Simulation summary

| compound | symmetry | system | theory | cell volume per atom [A^3/atom] |
|---|---|---|---|---|
| Zr-Pt-Ni-Sn compound Zr₂PtNiSn₂ | R3m | uniaxial strain ∥ [11̄00]: -1.5% | PET-MAD-S 1.6 (machine-learned potential) | 20.3 |